copper(I) chloride (CuCl) (P3₁21), temperature: 600, doping: 21 by r2SCAN meta-GGA → maximum n-type power factor along the best axis at 600 K (τ = 10 fs) 11.7 μW/(cm K²), m*_cond (p = 10²¹ cm⁻³, T = 600 K) 4.87 m_e, hole complexity factor at 600 K and p = 10²¹ cm⁻³ 1.4, best-axis power factor S²σ at optimal hole doping at 600 K for a relaxation time of 10 fs 52.1 μW/(cm K²)